formula & system & theory & remark & oxygen K-edge photoabsorption cross section at peak 1 of 3 [Mb] & O K-edge XAS peak cross-section (peak 2 of 3) [Mb] & O K-edge absorption cross section at the 3rd of 3 peaks [Mb] \\
\hline
a-InGaZnO$_4$ model prepared by cooling at 3 K/ps & O atom (neighbours Ga at 1.81 Å (which has 4 O), Zn at 2.01 Å (4 O), In at 2.13 Å (5 O); 2.88 Å from the defect) at an O vacancy (charge 0; the missing O was bonded to 1 In and 2 Ga; nearest metals Ga at 1.5 Å, Ga at 1.7 Å, In at 2.4 Å, In at 3.2 Å and Ga at 3.6 Å), 1 eV smearing, energy calibration from the experimental ZnO peak position & r2SCAN with a full core hole & not checked against measurements; a learned potential made the glass & 1.14 & 0.71 & 0.40 \\